Calculated properties

Task: estimate the DFT (LDA) result for Zr2CuAs4 (space group #115).
Answer: lowest optical-branch frequency at the BZ center (negative for an imaginary mode) 84.23 cm^-1

Q: What does DFT-r2SCAN give for AuInSn (space group #46) (remark: without LO-TO splitting)?
A: The top zone-centre optical mode is 134 cm^-1.

Task: estimate the PET-MAD-S 1.6+D3(BJ) (machine-learned potential) result for CsMg4PAs2 (space group #123).
Answer: bulk modulus 32 GPa

Q: What does DFT-r2SCAN give for AgHg2BSe4 (space group #82) (ε_biax = -1.6% in the (001) plane)?
A: The strain energy per atom is 2.347 meV atom⁻¹ and the mean in-plane normal stress in the tension-positive convention is -0.993 GPa.

Task: estimate the TASK result for TiV3O6 (space group R3).
Answer: magnetization M 0.70 Bohr magnetons per atom

Q: What does AM05 give for rock-salt CdS (ε_biax = +1% in the (111) plane) (remark: doubtful: the gap is so narrow that the bands may be crossed or inverted)?
A: The calculated Eg^dir is 1.466 eV.
Experimentally, unstrained CdS (P63mc) has a band gap of 2.4 eV (295 K).

Q: What does DFT (LDA) give for Zn2SiGeN4 (space group #7) (remark: doubtful: it includes the strain energy of another functional's geometry)?
A: The energy relative to the composition-weighted average of ZnSiN2 and ZnGeN2 in their Pna21 forms is 1.516 meV atom⁻¹.

Q: What does DFT-PBEsol give for Mn3CdN (space group #221) (cell parameters taken from Mn3ZnN)?
A: The lowest optical-branch frequency at the BZ center (negative for an imaginary mode) is 124.1 cm^-1.